With rev-vdW-DF2, we obtain for Al(CH₃CH(CH₂)CH₃)2* + TaI₅* → Al(CH₃CH(CH₂)CH₃)2I* + TaI₄* on the Al-terminated Al₃Ta(110) surface (remark: close to its periodic image, so may depend on the cell's size) a Ta-I distance in the transition state (breaking bond) of 3.44 Å, a Al-I distance in the transition state (forming bond) of 3.74 Å, a magnitude of the transition state's imaginary frequency (rigid slab) of 40 cm-1, a net Bader charge on the adsorbate in the transition state of -2.50 e and a zero-point correction to the forward barrier of 0.01 eV.
With rev-vdW-DF2, we obtain for the reaction TaI2* → TaI* + I* on Si-terminated TaSi2(10-12) a Ta-I distance in the transition state (breaking bond) of 3.42 Å, a magnitude of the transition state's imaginary frequency (rigid slab) of 57 cm-1, a net Bader charge on the adsorbate in the transition state of 0.17 e and a zero-point correction to the forward barrier of -0.01 eV.